We ran PBE+D3(BJ) on SbVSe4 (P63/mmc) (-1.2% biaxial strain in the (0001) plane) and found that its magnetic moment is 0.17 μB per atom.
We ran DFT-PBE on AlInO₃ (Imma, #74) (+2% equibiaxial strain in (010)) and found that its longest distance from O to its first shell of neighbours is 2.092 Å and its strain normal to the (010) plane is -1.462 %.